Simulation summary

Compound  Space group  Method  Result
Ni<sub>5</sub>Al<sub>6</sub>  Immm  DFT (r2SCAN)  distance between the nearest nickel and aluminum atoms 2.43 Å
Sc<sub>4</sub>TaRu<sub>5</sub>  P4/mmm  DFT (r2SCAN)  distance between the nearest tantalum and ruthenium atoms 2.70 Å; distance between the nearest scandium and ruthenium atoms 2.72 Å
Pd<sub>4</sub>Zn<sub>3</sub>In<sub>2</sub>  C2/m  DFT (r2SCAN)  distance between nearest zinc atoms 2.51 Å; distance between the nearest palladium and zinc atoms 2.69 Å; distance between the nearest palladium and indium atoms 2.73 Å
Y<sub>2</sub>CuSi  P2<sub>1</sub>/m  DFT (r2SCAN)  distance between the nearest copper and silicon atoms 2.49 Å; distance between the nearest yttrium and copper atoms 2.93 Å